the Ga3V/amorphous HfSiO4 interface was studied in DFT-r2SCAN (remark: a learned potential made the glass), where its work function Φ of the detached electrode equals 4.280 eV and its unrelaxed interfacial separation energy per unit area equals 0.412 J/m². orthorhombic WP2(111) on cubic AlAs(110) was studied in r2SCAN+rVV10 with HSE06 band edges (remark: this method failed a lab check: a barrier's change between two metals on one substrate), where its n-type SBH equals 1.04 eV and its p-type SBH equals 0.94 eV. P-3m1 PtTe2(0001) on P21/c HfO2(10-1) was studied in r2SCAN+rVV10 (remark: this method failed a lab check: work of separation), where its work of separation equals 0.49 J/m². Within r2SCAN with HSE06 band edges, a VRh contact to 3C-SiC(001) (remark: this method failed its lab check) is found to have an n-type SBH of 0.61 eV and a p-type SBH of 1.61 eV. a B1 NdSb(100)/rhombohedral RbLaO2(0001) junction was studied in r2SCAN+rVV10 (remark: this method failed a lab check: work of separation), where its work of separation equals 0.26 J/m². Within r2SCAN+rVV10, an orthorhombic Zr3AlN(010)/monoclinic Nb2O5(001) junction is found to have a smallest cross-interface atomic separation of 2.01 angstrom and an interfacial dipole shift of -1.47 eV. Within r2SCAN+rVV10, a cubic Lu2Ti2O7(110)/cubic AgCl(110) junction is found to have a work of separation of 0.78 J/m², a smallest cross-interface atomic separation of 2.27 angstrom and an interfacial dipole shift of -1.80 eV. In0.125Al0.8125Ga0.0625N/Al0.125Ga0.875N on GaN(0001) was studied in HSE06 with spin–orbit coupling (remark: this method failed a lab check: barrier for holes), where its barrier height for holes going from In0.125Al0.8125Ga0.0625N to Al0.125Ga0.875N equals -0.316 eV. Within r2SCAN+rVV10, a wolframite-type InNbO4(110)/pyrochlore Lu2Sn2O7(110) junction is found to have a work of separation of 1.38 J/m², a smallest cross-interface atomic separation of 2.03 angstrom and an interfacial dipole shift of 0.93 eV. Within r2SCAN+rVV10, a HfSiS contact to 1L h-BN is found to have an unrelaxed separation energy per unit area of 0.280 J/m², an interlayer distance of 3.364 angstrom, a contact work function of 4.752 eV and a ΔE_vac on adding the sheet of -0.187 eV. Within DFT-HSE06, C in place of Si at the interface of CoSi2(110) on Si(110) (1.59×10¹⁴ per cm²) (remark: another sort of site lies lower; a lone dopant may differ; an idealized interface; the same calculation in r2SCAN failed its lab check) is found to have a ΔφBn, doped minus clean interface of 0.02 eV. Within r2SCAN with HSE06 band edges, a TiPt3 contact to CdSe(0001) (remark: this method failed its lab check) is found to have an n-type SBH of -0.33 eV and a p-type SBH of 1.74 eV. Within r2SCAN+rVV10, a cubic LaSb(100)/cubic PbF2(110) junction is found to have a smallest cross-interface atomic separation of 2.31 angstrom and an interfacial dipole shift of 0.58 eV. a B3 AlSb(110)/skutterudite IrAs3(110) junction was studied in r2SCAN+rVV10, where its work of separation equals 1.69 J/m², its smallest cross-interface atomic separation equals 2.50 angstrom and its interfacial dipole shift equals 0.24 eV. β-Al0.75Ga1.25O3/β-Al0.5Ga1.5O3 on β-Al0.5Ga1.5O3(001) was studied in a dielectric-dependent hybrid with spin–orbit coupling, where its barrier height for electrons going from β-Al0.75Ga1.25O3 to β-Al0.5Ga1.5O3 equals -0.235 eV, its calculated Eg(β-Al0.75Ga1.25O3) equals 5.868 eV and its calculated Eg(β-Al0.5Ga1.5O3) equals 5.547 eV. Within DFT-r2SCAN, a RhSn contact to GaP(001) is found to have an interface energy per unit area of 0.90 J/m². Within r2SCAN with HSE06 band edges, Ti on GaSb(110) (remark: this method failed a lab check: a barrier's change between two contacts on one III–V crystal; this method failed a lab check: a barrier's change between two nitrides or other such compounds on Si or Ge) is found to have an n-type SBH of 0.25 eV and a p-type SBH of 0.29 eV. Ag3In on SiGe(001) was studied in r2SCAN with HSE06 band edges (remark: this method failed its lab check), where its n-type SBH equals 0.80 eV and its p-type SBH equals 0.23 eV. Within DFT-r2SCAN, a WSi2 contact to 6H-SiC(000-1) is found to have an interface energy per unit area of 2.41 J/m². the Y3Sb/amorphous HfO2 interface was studied in r2SCAN with HSE06 band edges (remark: a learned potential made the glass; doubtful), where its p-type SBH equals 4.595 eV. a Cr contact to ZnO(10-10) was studied in DFT-r2SCAN, where its interface energy per unit area equals 1.38 J/m². a cubic Ca3SnO(100)/orthorhombic NdBO3(101) junction was studied in r2SCAN+rVV10, where its work of separation equals 1.11 J/m², its smallest cross-interface atomic separation equals 2.22 angstrom and its interfacial dipole shift equals 0.70 eV. Within r2SCAN+rVV10, a hexagonal MoSe2(0001)/rhombohedral AlF3(10-11) junction is found to have a work of separation of 0.17 J/m², a smallest cross-interface atomic separation of 3.06 angstrom and an interfacial dipole shift of -0.26 eV. a B3 AlSb(110)/orthorhombic Sc2Se3(001) junction was studied in r2SCAN+rVV10, where its work of separation equals 0.38 J/m², its smallest cross-interface atomic separation equals 2.46 angstrom and its interfacial dipole shift equals -0.10 eV.